Crystal; Case; Theory; Remark; Saddle-point energy with respect to the gaseous reactant [eV]
elementary step H2O* → OH* + H* on CH2CHCH2-covered Ru(0001) with 2.9 preadsorbed CH2CHCH2 per nm²; cell cross-section 1.02 nm^2; rev-vdW-DF2; "this method missed its lab check on clean surfaces' barriers; any barrier to entering the layer is left out"; 0.14